First-principles data

Crystal, Space group, System, Functional, Remark, Result
O-deficient site (V_O) with added H close to the a-HfO₂/a-InGa₃Zn₂O₈ interface, -, 2.0 Å into the a-HfO₂ from interface 1, TASK, one site in one model; shallow levels aren't counted; the passivant doesn't stay bonded at the defect; includes a wider rearrangement of the stack, stable defect charge from VBM to CBM of amorphous InGa₃Zn₂O₈ 3 e
the gas-phase dissociative ionization e⁻ + CF3CH=CHF → CF3⁺ + CHF=CH + 2 e⁻, -, "parent molecule: (E)-1,3,3,3-tetrafluoropropene", ωB97M-V//ωB97X-D3(BJ), -, thermodynamic energy threshold E_thr at 0 K 13.75 eV
reaction Mo(Cp)* → Mo* + (Cp)* on Mo(321), -, -, rev-vdW-DF2, this method missed its lab check, activation energy from the adsorbed reactant 0.37 eV
a single Cu adatom on one layer of pseudomorphic Pd on Cu(100), -, -, transition-state theory on RPBE with r2SCAN+rVV10's prefactor, "not checked against measurements; the adatom is partly embedded, or the surface buckles under it; the added element's arrangement is assumed", hopping rate per path in the easiest direction at 25 °C 81 s⁻¹; hopping rate per path in the easiest direction at 100 °C 11000 s⁻¹; hopping rate per path in the easiest direction at 250 °C 3.1e+06 s⁻¹; hopping rate per path in the easiest direction at 400 °C 7.1e+07 s⁻¹
a-TiO₂ with a surface OH coverage of 4.1 per nm², -, "MoCl5 adsorbed on a full inhibitor layer of butanethiol (bound by BuSH + OH* → C4H9S* + H2O; 2.7 per nm²), less one molecule per cell,, slab cell with a surface area of 1.46 nm²", transition-state theory on r2SCAN+rVV10, not checked against measurements; one patch of a glass that a learned potential made; with estimated vibrations, "Arrhenius E_des for intact molecular desorption at 400 °C 1.73 eV; log₁₀ of the Arrhenius prefactor for desorption of the intact molecule, in s⁻¹, at 400 °C 18.6; log10 of the rate coefficient for molecular desorption in s⁻¹ at 250 °C 1.9; log10 of the rate coefficient for molecular desorption in s⁻¹ at 400 °C 5.6; log10 of the rate coefficient for molecular desorption in s⁻¹ at 550 °C 8.0"
amorphous SiO2 with 4.1 OH per nm², -, "tetrakis(dimethylamido)hafnium adsorbed on a full inhibitor layer of butanoic acid (bound by nPrCOOH + OH* → C4H7O2* + H2O; 3.4 per nm²), less one molecule per cell,, 1.45 nm² cell, gas at 10 Pa", transition-state theory on HSE06-D3(BJ)//r2SCAN+rVV10, not checked against measurements; one patch of a glass that a learned potential made; the slab has a lower form; with estimated vibrations, "log₁₀ of the equilibrium fractional surface coverage of the undissociated molecule at 250 °C, reactions excluded -10.5"
SrHg3, P63/mmc, r2SCAN structure, HSE06 + Boltzmann transport with a constant mean free path, the same calculation in r2SCAN missed its lab check; a component's sign depends on the scattering that is assumed, "ordinary low-field Hall coefficient RH for B ∥ a at 295 K (negative for electrons) -3.19 ×10⁻¹⁰ m³/C; low-field ordinary Hall coeff. (295 K, B ∥ c, n-type negative) 1.98 ×10⁻¹⁰ m³/C; ordinary Hall effect (OHE) coefficient averaged over orientations at 295 K (weak field, negative for electrons) -1.47 ×10⁻¹⁰ m³/C"
bond scission in a free Zn(OSiH₃) molecule yielding Zn and SiH₃O, -, -, PBE0-D3(BJ)//ωB97X-D3(BJ), not checked against measurements, bond dissociation energy at 0 K 2.00 eV
"H-transfer step from adsorbed W(OH)Cl₄ to the W(110) surface, W(OH)Cl₄* → WOCl₄* + H*", -, -, optB88-vdW//rev-vdW-DF2, the same calculation in rev-vdW-DF2 missed its lab check, activation energy from the adsorbed reactant 0.79 eV
gaseous GaF, -, name: gallium monofluoride, r2SCAN-D4//ωB97X-D3(BJ), not checked against measurements, adiabatic ionisation energy 10.48 eV
two-atom system of uncharged Sr and Ru in free space, -, "unrestricted formalism, lowest electronic state obtained", scalar-relativistic Hartree-Fock, the basis may hold a barely bound electron too tightly; unlike r2SCAN's, net unpaired electron count at an internuclear distance of 0.4 Å 2
gas-phase dissociation AlMe3(PH3)⁺ → AlMe3 + PH3⁺, -, -, ωB97M-V//ωB97X-D3(BJ), not checked against measurements, fragmentation energy at 0 K 2.01 eV
bare monoclinic HfO2(-111), -, "Cl atom (in Cl3Si; bonded to Si) of reacted SiCl4 (split into Cl3Si (on Hf and O) and Cl (on Hf)), coverage 0.76 per nm²", PBEsol ΔSCF on r2SCAN+rVV10 geometries, not checked against measurements; other products may be lower, Cl 2p3/2 binding energy shift relative to Cl bonded to Si in gas-phase SiCl₄ -0.90 eV
gaseous Ti(C5H5)2(CH3Se)2 (CH3Se has SMILES C[Se-]), -, "from the crystal with space group P41212, 4 formula units per primitive cell", rev-vdW-DF2, -, dipole moment 2.41 D; lowest vibrational frequency in the harmonic approximation 56 cm-1; average Ti-Se bond distance 2.527 Å; average Ti-C bond distance 2.393 Å
the gas-phase dissociative electron attachment e⁻ + GaH(OMe)2 → GaH(OMe) + OCH3⁻, -, -, B2GP-PLYP-D3(BJ)//ωB97X-D3(BJ), not checked against measurements, thermodynamic energy threshold E_thr at 0 K 2.42 eV
R3m InGaZnO₄ with Ti substituted for 4% of the Ga atoms (4.9×10²⁰ cm⁻³), -, "crystalline, separate Ga and Zn layers, periodic dopants (q = 0), undoped r2SCAN cell, w/o SOC", DFT-r2SCAN, the same calculation in HSE06 missed its lab check, "Burstein–Moss shift ΔEBM (undoped host, rigid bands, same electron concentration) 0.794 eV; optical effective mass for the same electron doping modeled by a rigid Fermi-level shift in the undoped host 0.354 mₑ; unscreened plasma frequency ħω_p (rigid-band model of the undoped host, same electron density) 1.38 eV"
the gas-phase abstraction Ni(tmeda)Cl2 + SiH3 → Ni(tmeda)Cl + SiH3Cl, -, tmeda: tetramethylethylenediamine, r2SCAN-D4//ωB97X-D3(BJ) (ωB97X-V for some structures), the same calculation in ωB97M-V missed its lab check on activation energies; the saddle lies below the separated products, activation enthalpy at 298 K relative to the separated reactants on the doublet surface -101.1 kJ mol⁻¹
reaction cyclo[CH2CHCHCHCHCH]* → C6H6* + H* on Si-terminated tetragonal MoSi2(112), -, -, optB88-vdW//rev-vdW-DF2, the same calculation in rev-vdW-DF2 missed its lab check, activation energy from the adsorbed reactant 0.73 eV
an extra Rh atom in hydrogenated amorphous silicon nitride (SiN:H) with 20% H, -, mean over cells' lowest sites, HSE06 on r2SCAN geometries, not checked against measurements; the glass is a bond-switching model; the guest binds to a flaw of the glass in some cells; inside a band, trap level Et − Ev (2+/3+) -0.01 eV
O-site N dopant in a-InGaZnO₄ (3 K/ps quench), -, host O site with Ga/Zn/Zn/In neighbours originally at 1.88/2.02/2.10/2.29 Å, DFT-r2SCAN, "a learned potential made the glass; not checked against measurements, and a related check on crystals missed; one site in one model; includes a lasting rearrangement of the glass", trap level Et − Ev (-/+) 1.17 eV
the gas-phase reaction CdF → Cd + F, -, -, r2SCAN-D4//PBE0-D3(BJ), -, enthalpy of bond dissociation at 298 K 269.4 kJ mol⁻¹
Si(001)-2×1 with adsorbed H on all spectator sites, -, "band of the bend of CH bonded to C and Si (the 2nd highest in wavenumber of 3 such; one mode per cell) at the reacting site after the step C2H2(g) → C2H2* (at the two atoms of one dimer (bare Si and bare Si)), A_cell = 2.4 nm²", r2SCAN+rVV10, "not checked against measurements; this method's intensities are noisy on Si and Ge, and weak ones by twofold or more; the product may have lower forms", infrared intensity per cell for polarization perpendicular to the surface 1.1 km/mol
gas-phase reaction MoHF3 → MoF2 + HF, -, -, r2SCAN-D4//PBE0-D3(BJ), not checked against measurements; the products need a change of spin, ΔH‡_298K for a single step 288.2 kJ mol⁻¹
oxygen at the coincidence-lattice interface of iridium (111) with the aluminum-terminated (0001) face of α-phase Al₂O₃, -, "one solute atom per 0.77 nm², with Al₂O₃ strained -1.1% and -1.1% to fit a 3:1 surface-cell match at 30° rotation", DFT-PBEsol, "the same calculation in r2SCAN missed its lab check; an idealized interface, with no sites tried inside the Al2O3; the cell's two interfaces act on each other across the thin layer", "Rice-Wang change in cleavage work per impurity atom (negative when embrittling), impurity left on the Ir side of the cleaved interface -2.21 eV"